Simulation summary

SrAl2TiO6 [R-3] | DFT-PBEsol (remark: doubtful) | hole mass (harmonic mean over directions) 1.003 m_e
SrSbO3 [R-3] | BLYP | hole mass (harmonic mean over directions) 0.967 m_e
BaO3 [Aea2] | optB88-vdW | hole mass (harmonic mean over directions) 2.353 m_e
LaAuS2 [Pnnm] | DFT-r2SCAN (remark: doubtful) | hole mass (harmonic mean over directions) 0.809 m_e